Calculated properties

crystal, space group, system, functional, remark, result
Si(100)-(2×1):H with one H bonded to each Si of every dimer, -, "band of the C-H stretch of CH2 bonded to C and N (the higher in wavenumber of 2 such; 2 modes per cell) at the reacting site after the step Si-H* + Hf(NEtMe)4 → Si-Hf(NEtMe)3* + HNEtMe, computational cell 1.2 nm² in area", DFT (PBEsol), the product may have lower forms, harmonic vibrational frequency (intensity-weighted average) 2971 cm⁻¹
alpha-quartz SiO2, P3221, "Al on Si's site next to C on Si's site, charge -1, C1 symmetry, local vibrational mode: the 2nd highest of 5, in a phonon gap", PBEsol at r2SCAN's lattice, "its lab check passed, but had no case like this", ν_harm 954 cm⁻¹